PBEsol gives Bi2FeAlO6 in #146 (remark: not the ground state) a ΔE_f of -1.67 eV/atom.
PBEsol predicts that MoAg in #65 has a ΔE_f of 0.47 eV/atom.
r2SCAN predicts that Sr2CaTi2O7 in #107 (remark: doubtful: it includes the strain energy of another functional's geometry) has a ΔE_f of -3.43 eV/atom.
PBE+D3 gives α-cristobalite GeO2 in P41212 a ΔE_f of -1.60 eV/atom. Experimentally, GeO2 (phase not stated) has a formation enthalpy of -580 kJ/mol (298 K).
PBEsol predicts that K4SrSe2I2 in #123 has a ΔE_f of -1.30 eV/atom.
vdW-DF-cx gives FeMo2 in P-3m1 (P-3m1 order with 67% unlike pairs) a ΔE_f of 0.15 eV/atom.
PBE predicts that ordered CsSnCl1.5Br1.5 in #115 has a ΔE_f of -1.41 eV/atom.
revPBE predicts that lead(II) selenate in #15 has a ΔE_f of -0.62 eV/atom. When PbSeO4 (P21/c) is measured, the formation enthalpy is -148 kcal/mol, or -1.07 eV/atom (single crystal, 298 K).
PBEsol gives a two-dimensional (2D) nanosheet of stannous telluride a ΔE_f of -0.17 eV/atom.
PET-OMAD-S (machine-learned potential) gives MoReS2Te2 in Pmn21 (remark: doubtful: it includes the strain energy of another functional's geometry) a ΔE_f of -0.36 eV/atom.
r2SCAN gives Hg2Zn2SSe3 in Pm a ΔE_f of -0.52 eV/atom.
TPSS predicts that Cd3SeTe2 in #44 has a ΔE_f of -0.47 eV/atom.
r2SCAN gives KLaZr2O6 in #123 a ΔE_f of -3.48 eV/atom.
PET-OMat-S (machine-learned potential) predicts that RuNiSi4 in #12 has a ΔE_f of -0.38 eV/atom.
PBEsol predicts that CaZrRh6Si4 in P6/mmm (remark: doubtful: it includes the strain energy of another functional's geometry) has a ΔE_f of -0.88 eV/atom.
optB88-vdW gives Ge2BC2 in #139 (remark: doubtful: it includes the strain energy of another functional's geometry) a ΔE_f of 0.83 eV/atom.
PBE gives InGaO3 in #160 a ΔE_f of -1.18 eV/atom.
PET-OMat-S (machine-learned potential) predicts that CdGeNSb in #156 has a ΔE_f of 0.25 eV/atom.
RPBE predicts that KYHf2O6 in Amm2 has a ΔE_f of -3.12 eV/atom.
PBE gives Ga2SbB3N6 in #156 a ΔE_f of -0.10 eV/atom.
LDA gives MnNiS2 in #227 a ΔE_f of -0.40 eV/atom.
PBEsol predicts that HfSiC2 in P3m1 has a ΔE_f of -0.09 eV/atom.
r2SCAN predicts that tungsten(IV) oxide in #14 (remark: doubtful: it includes the strain energy of another functional's geometry) has a ΔE_f of -1.79 eV/atom. In the lab, WO2 (P21/c) shows a formation enthalpy of -589.5 kJ/mol (monoclinic, 298 K).
MACE-MPA-0 (machine-learned potential) predicts that ε-niobium(III) nitride (input structure in space group P63/mmc) has a ΔE_f of -1.00 eV/atom. As measured, NbN (phase not stated) has a formation enthalpy of -237.7 kJ/mol (298 K).
PET-MAD-S 1.6 (machine-learned potential) predicts that RbSrInP2 in P-4m2 has a ΔE_f of -0.58 eV/atom.
PBEsol gives Sr3ZrIrO7 in #107 a ΔE_f of -2.54 eV/atom.
PBE gives GeTiO3 in #148 (remark: doubtful: it includes the strain energy of another functional's geometry) a ΔE_f of -2.25 eV/atom.
SevenNet-0 (machine-learned potential) gives ordered Ba0.5Sr0.5HfO3 in #65 a ΔE_f of -3.41 eV/atom.
PBEsol predicts that manganese distannide in #140 has a ΔE_f of -0.05 eV/atom. Measurements on MnSn2 (I4/mcm) find a formation enthalpy of -27.4 kJ/mol (tetragonal, 298 K).
PBE predicts that ZrSi5C2Ge4 in #8 has a ΔE_f of 0.14 eV/atom.
PBEsol+D3(BJ) predicts that Ga2NAs in #160 (remark: doubtful: it includes the strain energy of another functional's geometry) has a ΔE_f of -0.11 eV/atom.
rev-vdW-DF2 gives ordered Ti0.5Zr0.5Te2 in #10 a ΔE_f of -0.80 eV/atom.